DFT results

ωB97M-V/SMD//B3LYP-D4 gives the intermediate in the aqueous cleavage of the Si-O bond of Si(CH3)2(CH2OC(O)(C(CH3)(=CH2)))-OCH2CH3 by OH⁻ (3 further explicit waters, etchant at 1 mol/L, associative path; at this point: adduct) a Wiberg bond index of the Si–O bond to the leaving group of 0.50, an IAO charge on the central Si atom of 1.50 e and an intrinsic atomic orbital (IAO) charge of the departing oxygen of -0.74 e. ωB97M-V/SMD//B3LYP-D4 predicts that the fifth transition state in the aqueous cleavage of the Si-O bond of Si(OSiH3)F2-OSiH3 (a cluster model of SiO2) by H2PO4⁻ (3 further explicit waters, etchant at 1 mol/L, associative path; at this point: Si-O breaks) has a Wiberg bond index of the Si–O bond to the leaving group of 0.12, an IAO charge on the central Si atom of 1.93 e and an intrinsic atomic orbital (IAO) charge of the departing oxygen of -0.89 e. ωB97M-V/SMD//B3LYP-D4 gives the reaction intermediate for Si–O bond cleavage by HF2⁻ in the SiO2 cluster model Si(OH)3-OSiF3 in aqueous solution (3 further explicit waters, etchant at 1 mol/L, associative path; at this point: adduct) a Wiberg bond index of the Si–O bond to the leaving group of 0.49, an IAO charge on the central Si atom of 1.92 e, an intrinsic atomic orbital (IAO) charge of the departing oxygen of -1.04 e and a Wiberg bond index of the newly formed Si–F bond of 0.49. ωB97M-V/SMD//B3LYP-D4 gives the second transition state in the aqueous cleavage of the Si-O bond of Si(OH)-O at a corner of the cage Si4O6, whose other corners bear H (a cluster model of SiO2) by HF with H3O⁺ (3 further explicit waters, etchant at 1 mol/L, its parts already together, associative path; at this point: Si-O breaks and H transfer) a Wiberg bond index of the Si–O bond to the leaving group of 0.32, an IAO charge on the central Si atom of 1.93 e and an intrinsic atomic orbital (IAO) charge of the departing oxygen of -0.96 e. ωB97M-V/SMD//B3LYP-D4 predicts that the intermediate in the aqueous cleavage of the Si-O bond of Si(CH3)3-OSiH3 (a cluster model of a low-k organosilicate) by H2O2 (keeping its O-O bond) (3 further explicit waters, etchant at 1 mol/L, associative path; at this point: adduct) has a Wiberg bond index of the Si–O bond to the leaving group of 0.44, an IAO charge on the central Si atom of 1.49 e and an intrinsic atomic orbital (IAO) charge of the departing oxygen of -1.01 e. ωB97M-V/SMD//B3LYP-D4 gives the third intermediate in the aqueous cleavage of the Si-O bond of SiH2(OH)-OSiH3 (a cluster model of hydrogen silsesquioxane) by HF with H3O⁺ (3 further explicit waters, etchant at 1 mol/L, its parts already together, associative path; at this point: adduct) a Wiberg bond index of the Si–O bond to the leaving group of 0.29, an IAO charge on the central Si atom of 1.43 e, an intrinsic atomic orbital (IAO) charge of the departing oxygen of -0.85 e and a Wiberg bond index of the newly formed Si–F bond of 0.53. ωB97M-V/SMD//B3LYP-D4 gives the fourth transition state in the aqueous cleavage of the Si-O bond of SiF3-OSi(OH)3 (a cluster model of SiO2) by H3PO4 (3 further explicit waters, etchant at 1 mol/L, associative path; at this point: H transfer) a Wiberg bond index of the Si–O bond to the leaving group of 0.34, an IAO charge on the central Si atom of 1.97 e and an intrinsic atomic orbital (IAO) charge of the departing oxygen of -0.81 e. ωB97M-V/SMD//B3LYP-D4 gives the third intermediate in the aqueous cleavage of the Si-O bond of Si(OSiH3)F2-OSiH3 (a cluster model of SiO2) by HF (4 further explicit waters, etchant at 1 mol/L, associative path; at this point: adduct) a Wiberg bond index of the Si–O bond to the leaving group of 0.38, an IAO charge on the central Si atom of 1.96 e and an intrinsic atomic orbital (IAO) charge of the departing oxygen of -0.82 e. ωB97M-V/SMD//B3LYP-D4 predicts that the second transition state (TS2) on the pathway in which OH⁻ attacks Si(OH)3-OSi(OH)3 (a cluster representing SiO2) in water and breaks its Si–O bond (6 further explicit waters, etchant at 1 mol/L, associative path; at this point: 2 H transfers) has a Wiberg bond index of the Si–O bond to the leaving group of 0.66, an IAO charge on the central Si atom of 1.86 e and an intrinsic atomic orbital (IAO) charge of the departing oxygen of -1.03 e. ωB97M-V/SMD//B3LYP-D4 predicts that the third transition state in the aqueous cleavage of the Si-O bond of SiF3-OSi(NH2)3 (a cluster model of silicon oxynitride) by HF (3 further explicit waters, etchant at 1 mol/L, associative path; at this point: Si-F forms and H transfer) has a Wiberg bond index of the Si–O bond to the leaving group of 0.58, an IAO charge on the central Si atom of 1.97 e, an intrinsic atomic orbital (IAO) charge of the departing oxygen of -1.02 e and a Wiberg bond order (WBO) of the forming silicon–fluorine bond of 0.17. ωB97M-V/SMD//B3LYP-D4 gives the 1st TS for Si-O cleavage with H2F3⁻(aq) as the etching species and the Si(OSiH3)(OH)2-OSiH3 cluster standing in for SiO2 (3 further explicit waters, etchant at 1 mol/L, associative path; at this point: Si-F forms) a Wiberg bond index of the Si–O bond to the leaving group of 0.61, an IAO charge on the central Si atom of 1.89 e, an intrinsic atomic orbital (IAO) charge of the departing oxygen of -1.01 e and a Wiberg bond order (WBO) of the forming silicon–fluorine bond of 0.22. ωB97M-V/SMD//B3LYP-D4 gives the second transition state in the aqueous cleavage of the Si-O bond of Si(OH)3-OSiF3 (a cluster model of SiO2) by acid hydrolysis with H3O⁺ (3 further explicit waters, etchant at 1 mol/L, associative path; at this point: Si-O breaks and H transfer) a Wiberg bond index of the Si–O bond to the leaving group of 0.34, an IAO charge on the central Si atom of 1.91 e and an intrinsic atomic orbital (IAO) charge of the departing oxygen of -0.91 e. ωB97M-V/SMD//B3LYP-D4 gives the intermediate in the aqueous cleavage of the Si-O bond of SiH(SiH3)2-OH (a cluster model of silicon) by F⁻ (3 further explicit waters, etchant at 1 mol/L, associative path; at this point: adduct) a Wiberg bond index of the Si–O bond to the leaving group of 0.45, an IAO charge on the central Si atom of 0.78 e, an intrinsic atomic orbital (IAO) charge of the departing oxygen of -0.87 e and a Wiberg bond index of the newly formed Si–F bond of 0.40. ωB97M-V/SMD//B3LYP-D4 gives the third intermediate in the aqueous cleavage of the Si-O bond of Si(OH)3-OSn(OH)3 (a cluster model of a silicate of Sn) by water (helped by H3PO4) (3 further explicit waters, etchant at 1 mol/L, associative path; at this point: adduct) a Wiberg bond index of the Si–O bond to the leaving group of 0.44, an IAO charge on the central Si atom of 1.89 e and an intrinsic atomic orbital (IAO) charge of the departing oxygen of -0.84 e. ωB97M-V/SMD//B3LYP-D4 gives the first transition state in the aqueous cleavage of the Si-O bond of Si(OSiH3)(OH)2-OSiH3 (a cluster model of SiO2) by HF (2 further explicit waters, etchant at 1 mol/L, associative path; at this point: Si-F forms and 2 H transfers) a Wiberg bond index of the Si–O bond to the leaving group of 0.69, an IAO charge on the central Si atom of 1.91 e, an intrinsic atomic orbital (IAO) charge of the departing oxygen of -1.01 e and a Wiberg bond order (WBO) of the forming silicon–fluorine bond of 0.24. ωB97M-V/SMD//B3LYP-D4 predicts that the third transition state in the aqueous cleavage of the Si-O bond of SiF3-OSi(CH3)3 (a cluster model of a silylated oxide or low-k film) by OH⁻ (3 further explicit waters, etchant at 1 mol/L, associative path; at this point: 2 H transfers) has a Wiberg bond index of the Si–O bond to the leaving group of 0.48, an IAO charge on the central Si atom of 1.92 e and an intrinsic atomic orbital (IAO) charge of the departing oxygen of -0.94 e.